First-principles data

Formula  Symmetry  Case  Theory  Remark  Result
Al(111) clean surface  -  reaction MoF6 → MoF5* + F* (dissociative adsorption), 1.10 nm² cell  r2SCAN+rVV10  -  zero-point vibrational contribution to the activation energy out of the adsorbed precursor state -0.03 eV; zero-point correction to E_TS, with the separated reactants as the zero of energy -0.05 eV; zero-point correction to E_ads before reaction -0.03 eV; ΔE_ZPE of the product state, referenced to the separated reactants -0.05 eV
gas-phase reaction SiFI3 → SiFI2 + I  -  -  optB88-vdW//PBE0-D3(BJ)  -  ΔH_rxn at 298 K 265.9 kJ/mol
gas-phase DI channel e⁻ + InO(OH) → 2e⁻ + In(OH)⁺ + O  -  -  PBE0-D3(BJ)//ωB97X-D3(BJ)  not checked against measurements  thermochemical reaction threshold ΔE(0 K) 11.21 eV
*C₂H₆ → *C₂H₅ + *H on the Al/Co-terminated CoAl(110) facet  -  -  harmonic transition-state theory on optB88-vdW//rev-vdW-DF2  the same calculation in rev-vdW-DF2 missed its lab check on barriers  log10 of the rate constant of the forward reaction in s⁻¹ at 200 °C 5.4; log10 of the rate constant of the forward reaction in s⁻¹ at 300 °C 6.5; log10 of the rate constant of the forward reaction in s⁻¹ at 400 °C 7.2; log10 of the site-normalized backward rate constant in s⁻¹ at unit coverages, 300 °C 6.0; log10 of the probability of reaction per surface impingement from the gas at 300 °C -5.2
CH₃NH adsorbed on the Hf/N-terminated HfN(100) surface  -  -  rev-vdW-DF2  this method missed its lab check; the program warned about an electronic state  energy of formation from CH₄(g), NH₃(g) and H₂(g) -0.15 eV
aqueous cleavage of the Si-O bond of Si(C3H7)(OH)2-OSiH3 (a cluster model of a low-k film or a silane's monolayer) by HF  -  3 further explicit waters, etchant at 1 mol/L, associative path  r2SCAN-D4/SMD//B3LYP-D4  this method missed its lab check  reactant-complex free energy at 25 °C, referenced to the free reactants 11.7 kJ/mol; G(TS1) − G(separated reactants) for Si–F bond formation with H transfer at 25 °C 59.5 kJ/mol; G_rel of the 1st intermediate (adduct, T = 25 °C, referenced to separated reactants) 54.1 kJ/mol; ΔG(IM2) relative to isolated reactants (adduct, T = 25 °C) 46.9 kJ/mol; Gibbs free energy of the product complex relative to the separated reactants at 25 °C 7.9 kJ/mol
a 3-layer stack of InSe in AbbA BccB CaaC stacking  -  sites lettered from the bottom, anions in capitals, doped by two symmetric gates, carriers at 300 K, atoms held fixed  rev-vdW-DF2 with spin-orbit coupling  not checked against measurements  n_1/n_tot (layers numbered from the bottom) at electron doping n_tot = 1×10¹³ cm⁻² 0.31; n_2/n_tot (layers numbered from the bottom) at electron doping n_tot = 1×10¹³ cm⁻² 0.36; n_3/n_tot (layers numbered from the bottom) at electron doping n_tot = 1×10¹³ cm⁻² 0.34; n_1/n_tot (layers numbered from the bottom) at electron doping n_tot = 3×10¹³ cm⁻² 0.32; n_2/n_tot (layers numbered from the bottom) at electron doping n_tot = 3×10¹³ cm⁻² 0.34; n_3/n_tot (layers numbered from the bottom) at electron doping n_tot = 3×10¹³ cm⁻² 0.34
S substituting for Si at the Σ5 (310)[001] symmetric tilt grain boundary in fluorite CoSi2  -  1.12 solute atoms per nm²  DFT-PBEsol  not checked against measurements; a lower structure may exist  segregation energy at the most favorable site relative to the corresponding bulk CoSi₂ site, negative if segregating -1.25 eV
gas-phase reaction [AlCl2(OiPr)]2 → 2 AlCl2(OiPr)  -  -  ωB97M-V//PBE0-D3(BJ)  not checked against measurements  Δ_dissH(298 K) 309.5 kJ/mol; Gibbs free energy of reaction at 298 K and 1 bar 244 kJ/mol; Gibbs free energy of reaction at 500 K and 1 bar 198 kJ/mol; Gibbs free energy of reaction at 700 K and 1 bar 153 kJ/mol
B2 ScCd  Pm3̄m  r2SCAN structure  r2SCAN + SOC + Boltzmann transport with a constant mean free path  not checked against measurements  three-axis-averaged transverse orbital Δρ/ρ(0) at Bℓ = 100 T nm (ℓ the mean free path) 0.87 %; three-axis-averaged transverse orbital Δρ/ρ(0) at Bℓ = 1000 T nm (ℓ the mean free path) 21 %; orbital contribution to the longitudinal magnetoresistance at Bλ = 100 T nm, averaged over x, y and z 0.11 %; orbital contribution to the longitudinal magnetoresistance at Bλ = 1000 T nm, averaged over x, y and z 2.9 %
an adatom of Se on free-standing monolayer PdSe2 (pentagonal)  -  -  dielectric-dependent range-separated hybrid r2SCAN  a charge is only barely stable; such values missed their lab check  trap level E_t − E_v (1+/0) 0.04 eV; trap depth E_c − E_t (1+/0) 2.77 eV; ε(+1/0) vs. vacuum -6.26 eV
wurtzite AlN  -  Si_N defect, charge +2, spin 3/2, about C3v symmetry, nucleus: Al with 4 N at 1.86 to 2.11 Å, 1 Si at 2.42 Å and 3 Al at 2.61 Å, 2.42 Å from the atom with the most spin  DFT-HSE06  the isotropic part lacks core polarization  ²⁷Al isotropic hyperfine coupling constant -14.9 MHz; axial part b of the aluminum-27 hyperfine interaction (A∥ = A_iso + 2b) 3.06 MHz